{"formula": "low cristobalite (SiO2)", "xc": "DFT-LDA", "enthalpy of formation [eV per atom]": -3.14, "experiment": "formation enthalpy -3.142 eV/atom (α-cristobalite, 298 K)"}
{"formula": "(001) orthorhombic CuCo4 surface", "sg": "Immm", "case": "6.1 Å slab", "xc": "MEAM (force field)", "surface energy σ [J/m2]": 2.03}
{"formula": "cubic ordered ZnTe0.25Se0.75", "sg": "P-43m", "xc": "DFT (PBEsol)", "remark": "doubtful", "static εr": 11.0}
{"formula": "cubic Au", "sg": "Fm-3m", "case": "neutral C_i defect, 27-atom simulation cell, with respect to the elemental phases", "xc": "rVV10", "remark": "doubtful: it includes the strain energy of another functional's geometry", "ΔEf [eV]": 4.60}
{"formula": "(100) orthorhombic ordered AlSe0.5S0.5 surface", "sg": "Pmn21", "case": "11.2 Å slab", "xc": "DFT (PBE)", "surface energy σ [J/m2]": 0.56}
{"formula": "(001) orthorhombic Sn4Pd surface", "sg": "Ccce", "case": "6.4 Å slab", "xc": "DFT (PBEsol)", "DOS within ~0.2 eV of EF [states/eV per atom]": 0.478}
{"formula": "orthorhombic Cu3Rh", "sg": "Cmmm", "xc": "DFT (PBEsol)", "a [Å]": 5.208, "lattice constant b [Å]": 7.139, "c-axis lattice parameter [Å]": 2.591, "D_calc [g/cc]": 10.12, "mean nearest-neighbour distance [Å]": 2.561, "average distance from Cu to its 12 nearest neighbors [Å]": 2.573}
{"formula": "VTiTaC3", "sg": "I4mm", "case": "(110) surface, 6.5 Å film", "xc": "DFT (PBEsol)", "DOS within ~0.2 eV of EF [states/eV per atom]": 0.333}
{"formula": "trigonal ordered InSe0.5S0.5", "sg": "P3m1", "xc": "PBE+D3(BJ)", "atomic volume [Å3/atom]": 27.7}
{"formula": "monoclinic BaNCSCl", "sg": "P21/m", "xc": "PBEsol+D3", "theoretical direct band gap [eV]": 4.130}
{"formula": "rhombohedral ordered Sn0.5Ge0.25Si0.25", "sg": "R3m", "case": "neutral Sn_Si defect, 28-atom simulation cell, with respect to the elemental phases", "xc": "r2SCAN meta-GGA", "remark": "doubtful: it includes the strain energy of another functional's geometry", "ΔEf [eV]": -0.32}
{"formula": "MgHgSeTe", "sg": "P3m1", "case": "(11-20) surface, 8.9 Å film", "xc": "revTPSS", "EA [eV]": 4.28}
{"formula": "rock-salt ScS", "sg": "Fm-3m", "xc": "DFT (PBE)", "remark": "doubtful: it includes the strain energy of another functional's geometry", "enthalpy of formation [eV per atom]": -1.89, "experiment": "formation enthalpy -413 kJ/mol (NaCl type, 298 K)"}
{"formula": "MgO", "sg": "Fm-3m", "case": "neutral Mg vacancy, 54-atom cell, Mg-rich", "xc": "LAK", "remark": "doubtful: it includes the strain energy of another functional's geometry", "ΔEf [eV]": 8.94}
{"formula": "orthorhombic In3AlPAs2Sb", "sg": "Amm2", "xc": "r2SCAN meta-GGA", "average distance from Al to its 6 nearest neighbors [Å]": 2.707}
{"formula": "hexagonal InMo3Se3", "sg": "P63/m", "xc": "DFT (PBEsol)", "enthalpy of formation [eV per atom]": -0.44}
{"formula": "rhombohedral SnPbI6", "sg": "R3", "case": "freestanding sheet, 1 layer thick", "xc": "r2SCAN+D3(BJ)", "cleavage energy Ecl [J/m2]": 0.18}
{"formula": "(10-10) hexagonal RbC8 surface", "sg": "P6/mmm", "case": "4.3 Å slab", "xc": "PW91", "work function Φ [eV]": 4.23}
{"formula": "trigonal Mo3WSe2Te6", "sg": "P3m1", "case": "neutral V_Te defect (site 3 of 6), 36-atom simulation cell, with respect to the elemental phases", "xc": "rev-vdW-DF2", "ΔEf [eV]": 2.57}
{"formula": "BiSb3Se2Te4", "case": "freestanding sheet", "xc": "revPBE", "EA [eV]": 4.37}
{"formula": "rhombohedral GdKOSe", "sg": "R3m", "xc": "DFT (PBE)", "a [Å]": 3.845, "c-axis lattice parameter [Å]": 21.42, "D_calc [g/cc]": 5.290, "mean nearest-neighbour distance [Å]": 2.698, "shortest interatomic distance [Å]": 2.417}
{"formula": "tetragonal TaCs3O8", "sg": "I-42m", "case": "N_O defect (site 1 of 2), 1 in every 16 substituted", "xc": "WC", "remark": "doubtful: it includes the strain energy of another functional's geometry", "energy of substitution [eV]": 2.34}
{"formula": "HfZr3C3N", "sg": "R3m", "case": "W substituting for Hf, 1 in 4", "xc": "r2SCAN meta-GGA", "DOS within ~0.4 eV of EF [states/eV per atom]": 0.218}
{"formula": "ZrSnTe", "sg": "P4/nmm", "case": "(100) surface, 8.2 Å film", "xc": "DFT (PBE)", "theoretical E_gap [eV]": 0.00}
{"formula": "tetragonal FeMnV2", "sg": "P4/mmm", "case": "Cr_Fe defect, dopant: Cr, 25%", "xc": "DFT-LDA", "DOS within ~0.4 eV of EF [states/eV per atom]": 0.808, "M_tot per cell [Bohr magnetons]": 0.000, "maximum site-projected spin moment [Bohr magnetons]": 0.000, "spin polarization near EF [%]": 14.55}
{"formula": "(11-20) rhombohedral HfTiCN surface", "sg": "R3m", "case": "7.8 Å slab", "xc": "r2SCAN+SOC", "work function Φ [eV]": 3.22}
{"formula": "monoclinic ordered Sb2S1.5Te1.5", "sg": "Cm", "xc": "PET-MAD-S 1.6+D3(BJ) (machine-learned potential)", "lowest optical-branch frequency at the BZ center (negative for an imaginary mode) [cm^-1]": 13.29}
{"formula": "ZnSnO3", "sg": "C2/m", "xc": "DFT (PBE)", "remark": "doubtful", "hole effective mass (harmonic mean over directions) [m0]": 3.106}
{"formula": "WMo", "sg": "Cmmm", "case": "(010) surface, 8.9 Å film", "xc": "EAM (force field)", "surface energy σ [J/m2]": 2.38}
{"formula": "Si3AsP2", "case": "freestanding sheet", "xc": "PET-OMAD-S (machine-learned potential)", "alloy formation energy referenced to the corresponding SiP and SiAs sheets [meV atom⁻¹]": 3.728}
{"formula": "hexagonal Nb5TaN6", "sg": "P-62m", "xc": "DFT (PBE)", "DOS within ~0.4 eV of EF [states/eV per atom]": 0.115, "Voigt–Reuss–Hill shear modulus [GPa]": 218.9, "aggregate Young's modulus Y (VRH) [GPa]": 533.8, "elastic constant C11 [GPa]": 578.6, "elastic constant C12 [GPa]": 201.5, "elastic constant C13 [GPa]": 133.1}
{"formula": "triclinic AlGa4AsPSb3", "sg": "P1", "xc": "r2SCAN meta-GGA", "hole effective mass (harmonic mean over directions) [m0]": 0.128, "Ga4AlAs2Sb3–Ga4AlP2Sb3 mixing energy (Cm endmembers as reference) [meV atom⁻¹]": -0.236}